{"formula": "rhombohedral ordered In0.4Al0.6Sb", "sg": "R3m", "xc": "HSE06+D3(BJ)-ATM", "theoretical lowest direct bandgap [eV]": 1.038}
{"formula": "SrTiO3", "sg": "Pm", "case": "Ga substituting for Ti, 1 in 6", "xc": "DFT-PBE", "remark": "doubtful: it includes the strain energy of another functional's geometry", "energy of substitution [eV]": 5.7}